Calculated properties

4H-SiC (space group P6₃mc) in which S replaces 6.25% of the Si atoms (3.0×10²¹ cm⁻³) (periodically repeated neutral dopants, k site coordinated by 4 C, r2SCAN lattice constants of the pristine host, site symmetry m, no SOC) was studied in HSE06 on r2SCAN geometries (remark: not checked against measurements), where its doping-induced shift of the fourth-lowest split conduction-band-edge level equals 0.228 eV and its spectral weight, fourth-lowest split CBM level equals 13 %.
4H-SiC (space group P6₃mc) in which Tl replaces 6.25% of the Si atoms (3.0×10²¹ cm⁻³) (periodic supercell, dopant charge state q = 0, h site next to 4 C, undoped r2SCAN cell parameters, site point group 3m, SOC not included) was studied in TASK on r2SCAN geometries (remark: not checked against measurements; another form is close in energy, and other methods may prefer it; its carriers are neither clearly free nor bound; the conduction band edge is ill-defined), where its shift on doping of the fourth-lowest level into which the conduction band edge splits (minority spin) equals 0.841 eV and its spectral weight of the fourth-lowest level into which the conduction band edge splits (minority spin) equals 9 %.